| crystal | case | theory | remark | ΔBE(Zn 2p) relative to the Zn mean in the defect-free film [eV] |
|---|---|---|---|---|
| amorphous InGaZnO4 | Zn atom (neighbours O at 1.86, 1.87 and 1.92 Å; nearest metal Zn at 3.08 Å; 2.21 Å from the defect) at an O vacancy (charge +2; the missing O was bonded to 1 In, 1 Ga and 1 Zn; nearest metals In at 2.1 Å, Zn at 2.2 Å, Ga at 2.4 Å, Zn at 2.9 Å and Zn at 3.0 Å) | LAK ΔSCF on r2SCAN geometries | not checked against measurements; a learned potential made the glass; without the cell's charged background, about 0.2 eV higher per unit of positive charge | 0.50 |